Calculated properties

a single Fe adatom on bare GaN(10-10) by transition-state theory on HSE06//r2SCAN+rVV10 with r2SCAN+rVV10's prefactor (remark: the same calculation in r2SCAN+rVV10 missed its lab check on barriers; the adatom is metastable, as it's lower once it enters or rearranges the surface) -> k_hop,2 per path, second-easiest direction (T = 25 °C) 1.3e-15 s⁻¹, k_hop,2 per path, second-easiest direction (T = 100 °C) 4.7e-10 s⁻¹, k_hop,2 per path, second-easiest direction (T = 250 °C) 0.0010 s⁻¹, k_hop,2 per path, second-easiest direction (T = 400 °C) 3.4 s⁻¹